According to GGA-PBEsol, MoSiB4 (Immm) (on the lattice of MoAlB4) has an average nearest-neighbor distance ⟨d<sub>NN</sub>⟩ of 1.899 angstrom and an average nearest-neighbor distance at the 12-coordinate Si site of 2.375 angstrom. According to DFT-LDA, half-Heusler TiIrSb (F-43m) (remark: without LO-TO splitting) has a highest phonon wavenumber at q = 0 (without LO–TO splitting) of 229 1/cm.